{"formula": "Ca2H2O2ClBr", "sg": "P3m1", "xc": "DFT (r2SCAN)", "remark": "without LO-TO splitting", "ω_max(Γ) [cm-1]": 3752}
{"formula": "HfTaNbC3 (hafnium tantalum niobium carbide)", "sg": "Imm2", "case": "uniaxial strain ε = -1% along [100]", "xc": "SevenNet-0 (machine-learned potential)", "remark": "without LO-TO splitting", "ω_max(Γ) [cm-1]": 573}
{"formula": "Hg3SnSeTe3", "sg": "P4/mmm", "case": "at the lattice parameters of Pb3SnSeTe3", "xc": "DFT (r2SCAN)", "remark": "without LO-TO splitting", "ω_max(Γ) [cm-1]": 114}
{"formula": "Mo-Rh-Co compound Mo3Rh2Co", "sg": "P-6m2", "case": "P = 4 GPa", "xc": "DFT-PBEsol", "remark": "without LO-TO splitting", "ω_max(Γ) [cm-1]": 251}
{"formula": "Hf3TaCN3", "sg": "P3m1", "xc": "PET-OMat-S (machine-learned potential)", "remark": "without LO-TO splitting", "ω_max(Γ) [cm-1]": 686}
{"formula": "K2NiF4-type Ba2RuO4", "sg": "I4/mmm", "xc": "DFT (r2SCAN)", "remark": "without LO-TO splitting", "ω_max(Γ) [cm-1]": 537}
{"formula": "SiAsS", "sg": "P-1", "case": "+1.2% uniaxial strain along [100]", "xc": "rVV10", "remark": "without LO-TO splitting", "ω_max(Γ) [cm-1]": 500}
{"formula": "CsHF", "sg": "C2/m", "case": "uniaxial strain ε = -1.5% along [100]", "xc": "DFT (r2SCAN)", "remark": "without LO-TO splitting", "ω_max(Γ) [cm-1]": 4236}
{"formula": "Ca2NI", "sg": "P6_3/mmc", "case": "(10-10) biaxial strain, ε = +2%", "xc": "DFT-PBEsol", "remark": "without LO-TO splitting", "ω_max(Γ) [cm-1]": 456}
{"formula": "LaIrSiP", "sg": "P4/nmm", "xc": "DFT-PBEsol", "remark": "without LO-TO splitting", "ω_max(Γ) [cm-1]": 529}
{"formula": "iodine(III) fluoride", "sg": "Cmc2_1", "case": "P = 1 GPa", "xc": "PET-MAD-S 1.6+D3(BJ) (machine-learned potential)", "remark": "doubtful: this method may have relaxed the cell to another structure than the given one; without LO-TO splitting", "ω_max(Γ) [cm-1]": 588}
{"formula": "Ga2Al4N3As3", "sg": "P3m1", "xc": "DFT-PBEsol", "remark": "without LO-TO splitting", "ω_max(Γ) [cm-1]": 689}